First-principles data

crystal	system	method	remark	result
low-density non-crystalline InGaZnO4 (mass density 5.53 g/cm³)	In atom (bonded to 5 O; 3.27 Å from the defect) at an O vacancy (charge +2; the missing O was bonded to 2 In and 1 Ga; nearest metals In at 2.4 Å, In at 2.5 Å, Ga at 2.9 Å, Ga at 3.0 Å and Zn at 3.1 Å)	HSE06 on r²SCAN geometries	such values missed their lab check, which had only other elements; a learned potential made the glass	C_Q(¹¹⁵In) -80 MHz
amorphous oxide with a metal composition of In:Ga:Zn = 4:2:3	In atom (bonded to 5 O at 2.07 to 2.23 Å), undefected host, quenched structure no. 2	HSE06 on r²SCAN geometries	such values missed their lab check, which had only other elements; a learned potential made the glass; the sign means little, as η is near 1	C_Q(¹¹⁵In) -170 MHz
amorphous oxide with a metal composition of In:Ga:Zn = 2:1:1	In atom (bonded to 6 O at 2.10 to 2.42 Å), undefected host, quenched structure no. 6	r²SCAN with semicore states	such values missed their lab check, which had only other elements; a learned potential made the glass; the sign means little, as η is near 1	C_Q(¹¹⁵In) -264 MHz
am-In2O3	In atom (bonded to 5 O; to 6 O without the defect; 2.50 Å from the defect) at interstitial H (charge -1; as H on metal; nearest metals In at 1.8 Å, In at 2.3 Å, In at 2.5 Å, In at 2.5 Å and In at 3.2 Å)	r2SCAN	such values missed their lab check, which had only other elements; a learned potential made the glass; usually not the lowest form at this charge	C_Q(¹¹⁵In) -193 MHz; asymmetry parameter of the nuclear quadrupole interaction 0.45
amorphous In-Ga-Zn oxide (In:Ga:Zn = 3:1:2)	In atom (bonded to 6 O at 2.11 to 2.47 Å), defect-free, quenched sample 4	HSE06 on r²SCAN geometries	such values missed their lab check, which had only other elements; a learned potential made the glass	C_Q(¹¹⁵In) 183 MHz
amorphous oxide with a metal composition of In:Ga:Zn = 5:1:3	In atom (bonded to 6 O at 2.12 to 2.34 Å), undefected host, quenched structure no. 1	HSE06 on r²SCAN geometries	such values missed their lab check, which had only other elements; a learned potential made the glass	C_Q(¹¹⁵In) -113 MHz
amorphous oxide with a metal composition of In:Ga:Zn = 4:1:1	In atom (bonded to 5 O; 3.14 Å from the defect) at interstitial H (charge +1; as a hydroxyl; nearest metals In at 2.7 Å, In at 2.7 Å, In at 2.8 Å, In at 3.0 Å and In at 3.1 Å)	LAK on r²SCAN geometries	such values missed their lab check, which had only other elements; a learned potential made the glass; the structure isn't a minimum in HSE06; includes a lasting rearrangement of the glass; the sign means little, as η is near 1	C_Q(¹¹⁵In) -349 MHz
a-InZnO (In:Zn = 5:1)	In atom (neighbours O at 2.10, 2.16, 2.18, 2.25 and 2.61 Å; H at 1.91 Å; nearest metal In at 3.11 Å; 1.91 Å from the defect) at an O vacancy holding one H (charge +1; as H on metal; the missing O was bonded to 3 In; nearest metals In at 2.1 Å, In at 2.3 Å, In at 2.5 Å, In at 3.1 Å and In at 3.2 Å)	r2SCAN	such values missed their lab check, which had only other elements; a learned potential made the glass	C_Q(¹¹⁵In) -197 MHz; asymmetry parameter of the nuclear quadrupole interaction 0.29